DFT results

Within r²SCAN, NaBN2H6 (sodium hydrazinidoborane) in P21/c, No. 14 is found to have an absolute value of eQV_zz/h at the boron nucleus of 0.301 MHz and a highest pure quadrupole resonance frequency of boron of 0.153 MHz. VNiPd2 in I4/mmm, No. 139 was studied in r²SCAN, where its absolute value of eQV_zz/h at the nickel nucleus equals 23.2 MHz, its highest pure quadrupole resonance frequency of nickel equals 11.7 MHz, its principal EFG component Vzz at the Pd site equals 4.34 ×10²¹ V/m², its palladium electric field gradient (EFG) asymmetry parameter equals 0.05, its absolute value of eQV_zz/h at the palladium nucleus equals 69.3 MHz and its highest pure quadrupole resonance frequency of palladium equals 20.8 MHz.